First-principles data

According to r²SCAN, ThReB4 in Cmmm (+1% biaxial strain in the (001) plane) has a longest Re–neighbour distance in the first coordination sphere of 2.744 Å and an out-of-plane strain ε⊥ for the (001) orientation of -0.586 %.

According to PBE+D3(BJ), WReSe4 in Cm (-0.8% biaxial strain in the (100) plane) has a longest Re–neighbour distance in the first coordination sphere of 2.533 Å and an out-of-plane strain ε⊥ for the (100) orientation of 0.595 %.